Calculations on an ordered monolayer of the sulfonic acid C12H26O3S (R-SO3H → RSO3* + H*, R = dodecyl, H* on a surface anion) on bare tetragonal SrTiO3(001), TiO2-ended (coverage 2.2 molecules nm⁻², 2 per surface cell) with optB88-vdW on rev-vdW-DF2 geometries (remark: this kind of calculation missed its lab check; such changes were mostly too negative) yield a ΔΦ (vacuum level shift, no band bending) of 0.50 eV.
Calculations on N2 adsorbed on the (111) surface of Rh precovered with 2.5 Me-amd per nm² (1.57 nm² cell, Me-amd: N,N'-dimethylacetamidinate) with rev-vdW-DF2 (remark: this method missed its lab check on clean surfaces; the clean surface's cell may differ in width) yield an adsorption energy relative to that on the clean surface (positive = destabilized) of -0.06 eV.